Calculated properties

| crystal | symmetry | system | functional | result |
|---|---|---|---|---|
| Cs5Mn2O6 | #12 | - | DFT (r2SCAN) | volume 24 Å³/atom |
| Pa2O4S | #166 | gap: HSE06, wavelength: 589, thickness: 500 | r²SCAN with independent particles and HSE06's gap | electronic permittivity by independent particles 7.95 |
| Li2Nd2Si3 | #63 | - | DFT (PBE) | volume 20 Å³/atom |
| Ca3Sb | #194 | - | DFT (PBE) | density 3.19 g/cm³; energy above competing phases 164 meV/atom; cohesive energy 2.61 eV/atom; states at Fermi level 0.90 per eV per atom |
| Ti2NbAs | #131 | - | a learned potential, which relaxed it where DFT didn't | volume, as a learned potential alone relaxes it 16.00 Å³ per atom; formation energy, as a learned potential alone relaxes it -0.452 eV per atom; energy above rivals, as a learned potential alone relaxes it 214 meV per atom |
| BiBeCl5 | Cmcm | - | r²SCAN+rVV10 | formation energy -1.4 eV/atom |
| AlCr2AsO8 | #44 | - | DFT (r2SCAN) | formation energy -2.2 eV/atom |
| CaAu2ThO4 | #12 | - | hybrid DFT (HSE06) | calculated band gap 3.8 eV |
| ThOF2 | Pm | - | hybrid DFT (HSE06) | calculated band gap 7.1 eV |
| Pb2TiO3(CO3) | #148 | - | hybrid DFT (HSE06) | calculated band gap 1.9 eV |
| CoSbAs | P21/c | - | DFT (PBE) | density 7.89 g/cm³; energy above competing phases -21 meV/atom; cohesive energy 3.83 eV/atom; states at Fermi level 0.03 per eV per atom |
| WTcCl6 | #12 | - | r²SCAN+U+rVV10 | density 4.37 g/cm³; energy above competing phases 17 meV/atom |